amorphous InGaZnO$_{4}$ quenched at 3 K/ps, O atom (bonded to 2 In and 1 Ga; 3.42 Å from the defect) at an O vacancy (charge 0; the missing O was bonded to 1 In and 2 Ga; nearest metals Ga at 1.7 Å, In at 1.9 Å, Ga at 2.4 Å, In at 3.3 Å and Ga at 3.4 Å); HSE06 on r2SCAN geometries (remark: such values missed their lab check; a learned potential made the glass); C_Q (e²qQ/h) of ¹⁷O: 4.68 MHz